DFT results

Formula  Space group  Functional  Remark  Calculated E_gap [eV]
Ca5Ni15B4  P63/mmc  DFT-r2SCAN  -  0.0
RbCdRuCl6  C2  DFT-HSE06  -  2.1
KLiCdS2  P3m1  DFT-r2SCAN  -  2.1
NbSeO5  P1  r2SCAN+rVV10  -  3.2
BaNi3Sn2  P63/mmc  DFT-HSE06  -  0.0
Cs3PrNd2Te6  C2/m  DFT-HSE06  4f levels left out  1.9
MgPd2Ga4  P42/mnm  DFT-r2SCAN  -  0.0
Cs2Rb3ReO6  C2/m  DFT-HSE06  -  3.5